| Compound | Space group | Case | Theory | Remark | Result |
|---|---|---|---|---|---|
| cubic Mo (molybdenum) | Im-3m | free-standing [100] nanowire (d = 1.01 nm), periodic cell of 16 atoms, current parallel to the wire, at 300 K | PBEsol on rescaled r2SCAN geometries | not checked against measurements | ballistic Landauer conductance 14.7 G₀; G_ballistic/A 1.45 ×10¹⁵ S/m²; ballistic conductance per area normalized to the bulk value 1.11; fraction of bulk conductivity at the same constant scattering time 0.727 |
| NiSi | Pnma | free-standing 0.77 nm diameter [100] nanowire, 20 atoms per repeat, as Ni10Si10, 300 K, current along the wire | PBEsol on rescaled r2SCAN geometries | not checked against measurements; partly reconstructed from the ideal cut | ballistic conductance at -0.2 eV relative to the Fermi level 2.54 G₀; ballistic conductance at -0.1 eV relative to the Fermi level 1.68 G₀; ballistic conductance at +0.1 eV relative to the Fermi level 2.98 G₀; ballistic conductance at +0.2 eV relative to the Fermi level 2.92 G₀ |
| RuAl | Pm-3m | free-standing 0.57 nm diameter [110] nanowire, 8 atoms per repeat, as Al4Ru4, 300 K, current along the wire | PBEsol on rescaled r2SCAN geometries | not checked against measurements; functionals differ widely on its moments; its moments gain little, and may vanish with more k-points; very sensitive to the Fermi level; another spin state competes | ballistic conductance at -0.2 eV relative to the Fermi level 2.00 G₀; ballistic conductance at -0.1 eV relative to the Fermi level 1.86 G₀; ballistic conductance at +0.1 eV relative to the Fermi level 3.39 G₀; ballistic conductance at +0.2 eV relative to the Fermi level 3.51 G₀ |
| tetragonal TiAl (titanium monoaluminide) | P4/mmm | free-standing [001] nanowire (d = 0.63 nm), indices of the four-atom cell, 8 atoms per repeat, as Al4Ti4, 300 K, current along the wire | r2SCAN | not checked against measurements; magnetic here, unlike the bulk, perhaps spuriously | ballistic Landauer conductance 2.31 G₀; G_ballistic/A 0.565 ×10¹⁵ S/m²; ballistic conductance per area normalized to the bulk value 0.795; fraction of bulk conductivity at the same constant scattering time 0.921; majority-spin fraction of the ballistic conductance 65 % |
| tetragonal NbP (niobium monophosphide) | I41md | free-standing [100] nanowire (d = 0.99 nm), wire stoichiometry Nb8P8, 16 atoms in the 1D unit cell, temperature 300 K, axial current flow | PBEsol on rescaled r2SCAN geometries | not checked against measurements | ballistic conductance at -0.2 eV relative to the Fermi level 3.43 G₀; ballistic conductance at -0.1 eV relative to the Fermi level 3.60 G₀; ballistic conductance at +0.1 eV relative to the Fermi level 4.82 G₀; ballistic conductance at +0.2 eV relative to the Fermi level 4.81 G₀ |
| tetragonal MoSi2 (moly disilicide) | I4/mmm | free-standing [100] nanowire (d = 0.8 nm), wire stoichiometry Mo4Si8, 12 atoms in the 1D unit cell, temperature 300 K, axial current flow | PBEsol + non-self-consistent spin-orbit coupling on rescaled r2SCAN geometries | not checked against measurements | ballistic Landauer conductance 3.34 G₀; G_ballistic/A 0.519 ×10¹⁵ S/m²; ballistic conductance per area normalized to the bulk value 4.43; fraction of bulk conductivity at the same constant scattering time 1.75 |
| cubic TiN (titanium(III) nitride) | Fm-3m | free-standing [110] nanowire (d = 0.57 nm), wire stoichiometry Ti4N4, 8 atoms in the 1D unit cell, temperature 300 K, axial current flow | RPBE on rescaled r2SCAN geometries | not checked against measurements; gapped, so only thermal carriers conduct and the value is very unsure | ballistic Landauer conductance 0.944 G₀; G_ballistic/A 0.283 ×10¹⁵ S/m²; ballistic conductance per area normalized to the bulk value 0.230; fraction of bulk conductivity at the same constant scattering time 0.0637; proportion of the ballistic conductance G_bal in the spin channel with the higher transmission 50 % |
| Pd2Si | P-62m | free-standing 0.45 nm diameter [0001] nanowire, 4 atoms per repeat, as Pd2Si2, 300 K, current along the wire | PBEsol on rescaled r2SCAN geometries | not checked against measurements; partly reconstructed from the ideal cut | ballistic conductance at -0.2 eV relative to the Fermi level 0.516 G₀; ballistic conductance at -0.1 eV relative to the Fermi level 0.0170 G₀; ballistic conductance at +0.1 eV relative to the Fermi level 0.0404 G₀; ballistic conductance at +0.2 eV relative to the Fermi level 1.17 G₀ |